First-principles data

We ran r²SCAN on a Zn atom (bonded to 5 O; 2.81 Å from the defect) (the higher in shift of 2 such) at interstitial H (charge +1; as a hydroxyl; nearest metals Zn at 2.4 Å, In at 2.8 Å, Zn at 2.8 Å, Zn at 2.8 Å and In at 2.9 Å) in amorphous In-Zn oxide (In:Zn = 1:5) (remark: not checked against measurements; a learned potential made the glass; includes a lasting rearrangement of the glass; without the cell's charged background, about 0.2 eV higher per unit of positive charge; with the core hole its sign may differ) and found that its initial-state Zn 1s binding-energy shift (relative to its element's mean in the defect-free film) is 0.07 eV and its initial-state Zn 1s binding-energy shift (relative to the same atom without the defect) is 0.08 eV. When D022 Al<sub>3</sub>Ti (Al3Ti-type structure) is calculated with r²SCAN (remark: not checked against measurements), the squared Drude plasma energy (along a) is 20.7 eV² and the squared Drude plasma energy (along c) is 17.1 eV². We ran transition-state theory on PBE0-D3(BJ) with Lindemann falloff on the gas-phase reaction SiH3CH2CHCH2 → CH3CHCH2 + SiH2 (remark: the same calculation in ωB97M-V missed its lab check on main-group rates) and found that its log10 of the rate constant in s⁻¹ (300 °C, in 100 Pa of N2) is -11.3. When Sc(CH3NC(CH3)NCH2) adsorbed on Al/Sc-terminated Al3Sc(111) precovered with 12.1 N per nm² (slab area 1.16 × 10⁻¹⁴ cm² per cell) is calculated with rev-vdW-DF2 (remark: the surface itself rearranges; the layer rearranges into a lower form than its reference; the layer has a lower arrangement that the search missed; may include a further rebuilding of the surface), the shortest bond from adsorbate Sc to surface Sc is 2.72 Å, the shortest bond from adsorbate Sc to surface Al is 3.18 Å, the shortest bond from adsorbate C to surface Al is 2.01 Å, the shortest bond from adsorbate N to surface Al is 2.13 Å, the longest C-N bond length within the adsorbate is 1.51 Å and the C-C bond length within the adsorbate is 1.50 Å. We ran PBEsol on HSE06 geometries on interstitial P in zinc-blende InP (F-43m) (charge 0, spin 1/2, about Cs symmetry, nucleus: In with 4 P at 2.45 to 2.60 Å, 2.45 Å from the atom with the most spin) (remark: the isotropic part lacks core polarization) and found that its isotropic ¹¹⁵In hyperfine coupling a is -76.1 MHz and its axial ¹¹⁵In hyperfine coupling b (A∥ = a + 2b) is -3.65 MHz. When an O atom (neighbours Zn at 1.90 Å (which has 3 O), Ga at 1.92 Å (4 O), Zn at 2.02 Å (4 O); 2.32 Å from the defect) at an O vacancy (charge +1; the missing O was bonded to 1 Ga and 3 Zn; nearest metals Ga at 1.6 Å, Zn at 2.0 Å, Zn at 2.0 Å, Zn at 2.6 Å and Zn at 3.5 Å) in amorphous In-Ga-Zn oxide (In:Ga:Zn = 1:3:6) is calculated with r²SCAN (remark: a learned potential made the glass; this form is never the stable one in HSE06), the net s spin on the atom (in its PAW sphere) is 0.006 electrons and the net p spin on the atom (in its PAW sphere) is 0.055 electrons. When Mg-substituted polar orthorhombic Hf<sub>0.5</sub>Zr<sub>0.5</sub>O<sub>2</sub> with Mg on 3.12% of cation sites and 1.56% of the O sites vacant to compensate it (biaxially strained (-1%) (111) film, single Zr<sub>16</sub>Hf<sub>15</sub>MgO<sub>63</sub> SQS, coherent polarization reversal by exchange of the polar and nonpolar spacer layers) is calculated with LDA (remark: the same calculation in r2SCAN+rVV10 missed its lab check; real films switch at far lower fields), the intrinsic coercive field from the path's steepest slope (forward) is 10.5 MV/cm and the intrinsic coercive field from the path's steepest slope (backward) is 8.7 MV/cm. We ran rev-vdW-DF2//r2SCAN+rVV10 on the etch step (*O)3SiF + H(g) → (*O)2SiF• + *OH (H• breaking the Si-O back bond, from the O side) on amorphous SiO2 with 4.1 OH per nm² (at a site where one Si atom starts bonded to F at 1.58, O at 1.60, O at 1.61, O at 1.63 Å, 1.45 nm² cell) (remark: r2SCAN+rVV10 missed its lab check on barriers; one patch of a glass that a learned potential made; one site of one small amorphous model; semilocal DFT tends to lower or remove radicals' barriers; the reference surface relaxed to a lower form; the surface is metastable, as it has a lower form) and found that its activation barrier (from the adsorbed state) is 1.15 eV, its transition-state energy (relative to the separated reactants) is 1.06 eV, its reverse barrier is 1.56 eV and its overall barrier (largest rise from any state to a later one) is 1.15 eV. When the etch step (*Si)2(*SiH)SiH + H2(g) → (*Si)(*SiH)SiH2 + *SiH (H2 breaking the Si-Si back bond) on (2×1) Si(100) with H on every dimer atom, one each (periodic surface cell, 1.18 nm² in area) is calculated with rev-vdW-DF2//r2SCAN+rVV10 (remark: r2SCAN+rVV10 missed its lab check on barriers), the activation barrier (from the adsorbed state) is 2.50 eV, the transition-state energy (relative to the separated reactants) is 2.45 eV, the reverse barrier is 1.86 eV and the overall barrier (largest rise from any state to a later one) is 2.50 eV. When a surface O atom (bonded to 3 Hf, and to Hf of the adsorbate; 1.3 Å below the adsorbate-free surface's top heavy atom) beside the adsorbed product of the step O-H* + HfCp(NMe2)3 → O-Hf(NMe2)3* + CpH on hydroxylated monoclinic HfO<sub>2</sub>(-111) surface (2.3 terminal OH/nm², 2.3 bridging OH/nm²) (at a coverage of 0.76/nm²) is calculated with r2SCAN on r2SCAN+rVV10 geometries (remark: the product may have lower forms), the Bader charge of O (ground state) is -1.37 e and the Bader charge of O (with the core hole, counting its charge) is -0.83 e. We ran ωB97M-V//PBE0-D3(BJ) on gaseous [MoCl5]2 (remark: a ground state's spin is unsure) and found that its ground-state spin multiplicity is 3. We ran r2SCAN-D4/SMD//B3LYP-D4 with no outer waters and a literature proton hydration energy on the reaction [Pd(OH)(H<sub>2</sub>O)<sub>3</sub>]⁺(aq) ⇌ [Pd(OH)<sub>2</sub>(H<sub>2</sub>O)<sub>2</sub>](aq) + H⁺(aq) (remark: the same calculation in ωB97M-V/SMD missed its lab check; the method's mean absolute error on like measurements is 4.0 log units) and found that its pKa at 25 °C is 2.8. We ran PBEsol on r2SCAN+rVV10 geometries on an anatase cell of 16 TiO<sub>2</sub> units in which yttrium replaces 2 of the titanium atoms and 1 oxygen atom is missing (lowest-energy configuration found, zero stress, space group P1, axes of the ideal anatase cell with a ≤ b) (remark: this method missed its lab check; the anatase cell is probably only metastable) and found that its optical permittivity along a is 6.14, its optical permittivity along b is 5.85 and its optical permittivity along c is 5.59. We ran r²SCAN on an O atom (bonded to 2 In and 2 Zn; 3.96 Å from the defect) at an O vacancy (charge 0; the missing O was bonded to 2 In and 2 Zn; nearest metals In at 1.5 Å, Zn at 2.3 Å, In at 2.3 Å, Zn at 3.3 Å and Ga at 3.4 Å) in reduced-density amorphous InGaZnO<sub>4</sub> (ρ = 5.24 g cm⁻³) (remark: not checked against measurements; a learned potential made the glass; with the core hole its sign may differ) and found that its initial-state O 1s binding-energy shift (relative to its element's mean in the defect-free film) is 0.48 eV and its initial-state O 1s binding-energy shift (relative to the same atom without the defect) is -0.01 eV. We ran RPBE//rev-vdW-DF2 on CH<sub>3</sub>Cl_ads on tungsten (110) (remark: the same calculation in rev-vdW-DF2 missed its lab check) and found that its adsorption energy (negative if bound) is -0.07 eV and its formation energy (against CH4(g), HCl(g) and H2(g)) is 0.87 eV. When gaseous SnCl2(OH)2 (name: dichlorodihydroxotin) is calculated with ωB97M-V without VV10//ωB97X-D3(BJ), the dipole moment is 0.46 D.